Computed values

When CoAl2 (space group P-62m) is calculated with HISS, the electronic density of states near the Fermi level (within about 0.2 eV) is 0.217 states/eV per atom.
When Ti5Ge (space group Cmmm) (on the lattice of Ti5Sn) is calculated with HSE06, the electronic density of states near the Fermi level (within about 0.2 eV) is 0.640 states/eV per atom.
We ran LDA on Ti2Te (space group P6_3/mmc) and found that its electronic density of states near the Fermi level (within about 0.2 eV) is 0.642 states/eV per atom.
When WMoIrCo (space group Pmmm) (-1.2% biaxial strain in the (001) plane) is calculated with HISS, the electronic density of states near the Fermi level (within about 0.2 eV) is 0.350 states/eV per atom, the average band velocity magnitude at EF is 8.561 10⁵ m/s, the energy difference ΔE with respect to the unstrained lattice is 7.890 meV atom⁻¹ and the ⟨σ∥⟩ (tension positive) is -7.815 GPa.
When Ta2GeC (space group R3m) is calculated with r2SCAN, the electronic density of states near the Fermi level (within about 0.2 eV) is 0.267 states/eV per atom and the average band velocity magnitude at EF is 6.195 10⁵ m/s.
We ran PBEsol on Nb2ZnC (space group P6_3/mmc) and found that its electronic density of states near the Fermi level (within about 0.2 eV) is 0.381 states/eV per atom.
We ran HSE06 on YCuRh2C (space group P4/mmm) and found that its electronic density of states near the Fermi level (within about 0.2 eV) is 0.309 states/eV per atom.
When Nb4Cu3 (space group P6/mmm) is calculated with r2SCAN, the electronic density of states near the Fermi level (within about 0.2 eV) is 0.862 states/eV per atom.
When LaPt (space group P6_3/mmc) is calculated with r2SCAN, the electronic density of states near the Fermi level (within about 0.2 eV) is 0.544 states/eV per atom, the average band velocity magnitude at EF is 5.561 10⁵ m/s, the direction-averaged Drude plasma frequency is 4.494 eV, the Drude ħω_p (ab-plane component) is 3.788 eV, the bare c-axis plasma frequency ωp,c is 5.646 eV and the ρ0λ averaged over transport directions is 15.39 10⁻¹⁶ Ω m².
When Pt4NbW3 (space group I4/mmm) is calculated with HSE12 (remark: doubtful), the electronic density of states near the Fermi level (within about 0.2 eV) is 0.321 states/eV per atom.
When PtAg2CuAl4 (space group P3m1) is calculated with vdW-DF3-opt2, the electronic density of states near the Fermi level (within about 0.2 eV) is 0.183 states/eV per atom.
When Sr3InO (space group Pm-3m) is calculated with HSE06, the electronic density of states near the Fermi level (within about 0.2 eV) is 0.409 states/eV per atom.